formula  space group  case  theory  remark  result
Dy2OS2  P21/c  point defect Vac_O  r2SCAN with HSE06 band edges  further charges may be stable  ZPL of the conduction-band-to-defect transition (initial charge state +2) 1.78 eV; E_rel (e⁻ capture at q = +2) 0.65 eV; average phonon energy for electron capture in charge state +2 25 meV; lower bound on the electron–phonon coupling strength (Huang–Rhys S) for electron capture at defect charge +2 25.9; classical energy barrier to non-radiative electron capture by the defect in charge state +2 0.49 eV; luminescence peak if a centre of charge +2 captures an electron radiatively 1.13 eV
Ga2Se4Zn  P-42m  point defect Co_Zn, under the most favorable growth conditions for the defect  r2SCAN with HSE06 band edges  further charges may be stable  charge-state +1 formation energy (E_F at the VB maximum) -0.31 eV; charge-state 0 formation energy (E_F at the VB maximum) -0.02 eV; charge-state -1 formation energy (E_F at the VB maximum) 1.99 eV
AlCu2SSe2(001) surface  Cc  Se2S-terminated, with CuAl beneath  r2SCAN meta-GGA  -  WF 6.3 eV
EuCuO2  R-3m  (01-12) surface, ending in O over EuCu  r2SCAN meta-GGA  -  specific surface energy 0.6 J/m^2
As4SiSnZn2(101) surface  I-42m  As-terminated, with Zn beneath, from the bulk band edges  r2SCAN meta-GGA  -  E_vac − E_VBM 4.9 eV
AgCdCuSe4Sn(001) surface  I-4  terminated by a half-occupied layer of Se, with CuSn beneath  r2SCAN+rVV10  -  WF 5.5 eV
Cd3BeSe4  P-43m  (110) surface, ending in Se over 2 Cd, from the bulk band edges  r2SCAN+rVV10  -  E_vac − E_VBM 6.0 eV
scheelite-type HfO4Si(001) surface  -  terminated by 2 O, with HfSi beneath, from the bulk band edges  HSE06 hybrid DFT  -  E_vac − E_VBM 8.8 eV
O2Zr  Pca21  point defect B_O, on the 4a site, fractional coordinates 0.23, 0.96, 0.75  r2SCAN with HSE06 band edges  further charges may be stable  (+3/+1) charge transition level above the VBM 3.79 eV; (+3/+1) charge transition level below the CBM 1.70 eV; (+1/-3) charge transition level above the VBM 4.19 eV; (+1/-3) charge transition level below the CBM 1.30 eV
MgO  Fm-3m  N migration by the interstitial mechanism, rock-salt, charge -1  HSE06 hybrid DFT  -  3D migration energy barrier E_m 1.42 eV
CaAgP  P-62m  interstitial P  r2SCAN with HSE06 band edges  further charges may be stable  (0/-1) charge transition level above the VBM 0.02 eV; (0/-1) charge transition level below the CBM 0.13 eV
DyFO  R-3m  point defect Vac_Dy, under the most favorable growth conditions for the defect  r2SCAN with HSE06 band edges  further charges may be stable  ΔH_f (E_F = E_VBM + E_g/2) 1.73 eV
CdMg3Te4  P-43m  point defect Vac_Mg  r2SCAN+rVV10 with HSE06 band edges  further charges may be stable  N_unpaired (q = +2) 0.00; N_unpaired (q = -1) 1; N_unpaired (q = -2) 0.00
Sc2O3  Ia-3  He migration by the interstitial mechanism, bixbyite, charge 0  r2SCAN meta-GGA  -  3D migration energy barrier E_m 1.10 eV
Ag2AlInTe4(101) surface  I-4  Ag-terminated, with Te beneath, from the bulk band edges  r2SCAN+rVV10  -  electron affinity χ 4.1 eV
baddeleyite-type HfO2  -  Vac_O-In_Hf associate  PBE0  -  (+2/+1) charge transition level above the VBM 0.60 eV; (+1/-1) charge transition level above the VBM 3.91 eV; (-1/-2) charge transition level above the VBM 5.87 eV; (-2/-3) charge transition level above the VBM 6.07 eV
Sr4Ca5  I4/mmm  (101) surface, ending in half a plane of Sr2Ca over SrCa2  r2SCAN meta-GGA  -  outward relaxation of surface Ca atoms relative to the slab center -0.30 angstrom; outward relaxation of surface Sr atoms relative to the slab center -0.09 angstrom
AsGePZn  Cc  point defect Eu_Zn, under the most favorable growth conditions for the defect  r2SCAN with HSE06 band edges  further charges may be stable  charge-state +2 formation energy (E_F at the VB maximum) 2.66 eV; charge-state +1 formation energy (E_F at the VB maximum) 2.13 eV; charge-state 0 formation energy (E_F at the VB maximum) 2.48 eV; charge-state -1 formation energy (E_F at the VB maximum) 4.15 eV; charge-state -2 formation energy (E_F at the VB maximum) 5.76 eV; charge-state -3 formation energy (E_F at the VB maximum) 8.15 eV
BiO11Sr2V3  P-1  point defect F_O, Wyck. 2i, x/a = 0.08, y/b = 0.26, z/c = 0.97  r2SCAN with HSE06 band edges  -  N_unpaired (q = +1) 0.00; N_unpaired (q = 0) 1
Ca3Ga2N4  C2/c  point defect Mg_Ga  r2SCAN with HSE06 band edges  further charges may be stable  N_unpaired (q = 0) 1; N_unpaired (q = -1) 0.00
AsInSe3  C2/m  point defect As_In  DD-RSH-CAM  further charges may be stable  (+1/0) charge transition level above the VBM 0.09 eV; (+1/0) charge transition level below the CBM 1.11 eV
MoSSe  P63mc  -  r2SCAN+rVV10  -  energy cost of exfoliation per unit area (ΔE_exf) 24.2 meV/Å²; exfoliation energy per atom 73 meV per atom; vacuum level shift ΔE_vac across the layer 0.74 eV; layer thickness z_max − z_min from atomic coordinates 3.21 angstrom
MgSe5Zn4(11-20) surface  P3m1  MgSe5Zn4-terminated, with MgSe5Zn4 beneath  r2SCAN meta-GGA  -  calculated band gap energy at the crystal face 1.99 eV
full-Heusler Fe2SiTi  -  point defect P_Si, under the most favorable growth conditions for the defect  r2SCAN with HSE06 band edges  -  charge-state +1 formation energy (E_F at the VB maximum) 0.54 eV; charge-state 0 formation energy (E_F at the VB maximum) 2.46 eV